Simulation summary

| Compound | Symmetry | System | Method | Remark | Result | observed |
|---|---|---|---|---|---|---|
| In<sub>4</sub>Al<sub>3</sub>As<sub>2</sub>Sb<sub>5</sub> | R3m | - | AM05 | doubtful: it includes the strain energy of another functional's geometry | formation energy -0.1 eV per atom | - |
| LaInAl | P63/mmc | - | PET-OMat-S (machine-learned potential) | - | shear modulus (Hill average) 36.61 GPa; Young's modulus (Hill average) 89.26 GPa; elastic constant C11 121.4 GPa; elastic constant C12 31.37 GPa; elastic constant C13 40.16 GPa; elastic constant C33 50.88 GPa | - |
| ZnGa<sub>2</sub>SiN<sub>4</sub> | I-42m | - | GW (G0W0 from HSE06) | - | theoretical smallest direct gap 4.479 eV | - |
| InGa<sub>5</sub>As<sub>3</sub>Sb<sub>3</sub> | P3m1 | - | PET-MAD-S 1.6 (machine-learned potential) | - | elastic constant C44 29.52 GPa; Poisson's ratio (Hill average) 0.253; Vickers hardness (empirical estimate) 4.882 GPa; longitudinal speed of sound in a polycrystal 4.241 km/s; transverse speed of sound in a polycrystal 2.438 km/s; elastic Debye temperature 269.4 K | - |
| monoclinic InGaAl2P3Sb | Cm, #8 | - | PBEsol | - | Vickers hardness (empirical estimate) 5.717 GPa; longitudinal speed of sound in a polycrystal 5.501 km/s; transverse speed of sound in a polycrystal 3.070 km/s; elastic Debye temperature 355.7 K | - |
| Na<sub>2</sub>SnZrS<sub>4</sub> | P2/m | - | AM05 | - | volume 22 Å³ per atom | - |
| MgCdO<sub>2</sub> | R-3m | biaxially strained by +2% in the (0001) plane, cell otherwise fixed | DD-PBE0 | - | theoretical smallest direct gap 3.480 eV | - |
| Ti<sub>2</sub>HfNbRu<sub>4</sub> | P4/mmm | - | rev-vdW-DF2 | - | formation energy -0.6 eV per atom | - |
| tetragonal Tl2ZnGeS4 | I-42m, #121 | - | r2SCAN+SOC | - | mean electron effective mass 0.33 electron masses | - |
| Zr<sub>2</sub>PtSi<sub>2</sub> | Immm | - | HSE06 | - | density of states within about 0.2 eV of the Fermi level 0.414 states/eV per atom | - |
| TiN | R3m | - | LDA | doubtful: it includes the strain energy of another functional's geometry | energy relative to the rocksalt structure 102.8 meV/atom | - |
| RhMn | Pm-3m | - | LDA | - | density of states within about 0.2 eV of the Fermi level 0.834 states/eV per atom; mean Fermi velocity 3.934 10⁵ m/s; spin polarisation near the Fermi level 73.30 %; largest spin moment on one atom 3.319 μB | RhMn (tetragonal CuAu (L1_0) type, P4/mmm): ordered moment = 2.3 μB (for Mn, 77 K, neutron diffraction) |
| PtCo<sub>2</sub>Pd | P4mm | using the FeCo<sub>2</sub>Pd cell parameters | AM05 | - | net magnetic moment 1.0 μB per atom | - |
| MgRuCuSn | F-43m | - | BEEF-vdW | - | bulk modulus 113 GPa | - |
| CsAgHgSe<sub>2</sub> | I-4m2 | - | PBEsol | doubtful: it relaxed to a cell whose proportions differ from the given one's by over 8% | volume 28 Å³ per atom | - |
| ZrTaRu2 | Fm-3m | - | TM | - | theoretical band gap 0.0 eV | - |
| AlP | P4<sub>2</sub>/mnm | - | r²SCAN | without LO-TO splitting | highest zone-center phonon frequency 468 cm⁻¹ | - |
| Rb<sub>2</sub>CaCdF<sub>6</sub> | Fm-3m | - | PBEsol | - | static dielectric constant 17 | - |
| MgZnO<sub>2</sub> | P4/mmm | - | PBEsol | - | lowest optical phonon at the zone centre (negative if imaginary) 185.3 cm⁻¹; mean lattice thermal conductivity at 300 K 17.67 W/(m K); lattice thermal conductivity across the c axis at 300 K 17.87 W/(m K); lattice thermal conductivity along the c axis at 300 K 17.27 W/(m K); mean lattice thermal conductivity at 300 K with a single isotope of each element 18.11 W/(m K) | - |
| In<sub>2</sub>ZnSiTe<sub>4</sub> | I-42m | - | vdW-DF-cx | - | highest zone-centre vibration of the computed cell 324.4 cm⁻¹ | - |
| HgSiF<sub>6</sub> | R-3 | - | PET-MAD-S 1.6 (machine-learned potential) | - | bulk modulus 31 GPa | - |
| α′-Ag<sub>3</sub>In | - | +0.5% uniaxial deformation along [111] | AM05 | doubtful: the k-mesh, or the interpolation on it, may be too coarse | energy relative to the unstrained cell 0.049 meV/atom; uniaxial stress, positive in tension 0.292 GPa | - |
| BaScSiF | P4/nmm | - | r2SCAN+D3(BJ)-ATM+SOC | - | formation energy -2.0 eV per atom | - |
| PbSiTeO<sub>6</sub> | P312 | - | PBEsol | - | static dielectric constant 17 | - |
| ZrTi3Se8 | R-3m | - | rVV10 | - | volume 24 Å³ per atom | - |
| Mo<sub>2</sub>Al<sub>3</sub> | Fdd2 | - | r²SCAN | - | electron-phonon coupling constant λ 0.562; electrons' mean free path at 300 K 2.429 nm | - |
| HfTa<sub>2</sub>C<sub>2</sub> | C2/m | - | r²SCAN | - | lattice constant a 5.392 Å; lattice constant b 9.837 Å; lattice constant c 3.209 Å; density 13.70 g/cm³; mean distance to the nearest neighbour 2.198 Å; mean distance from Ta to its 4 nearest neighbours 2.176 Å | - |
| HfRhPdZn | I-4m2 | using the HfRhNiZn cell parameters | r²SCAN | - | resistivity at 300 K 10 μΩ cm | - |
| MoCu<sub>4</sub> | I4/m | using the MoNi<sub>4</sub> cell parameters | r2SCAN+rVV10 | - | density of states within about 0.2 eV of the Fermi level 0.848 states/eV per atom | - |
| Cs<sub>2</sub>FeCdC<sub>6</sub>N<sub>6</sub> | Fm-3m | under an applied pressure of 2 GPa | LAK | - | volume 19 Å³ per atom | - |
| Mg<sub>2</sub>Cd<sub>3</sub>Se<sub>3</sub>Te<sub>2</sub> | R3m | -3.6% uniaxial deformation along [0001] | r²SCAN | - | volume 30 Å³ per atom | - |
| CaMgInZn2 | F222 | - | r²SCAN | - | volume 22 Å³ per atom | - |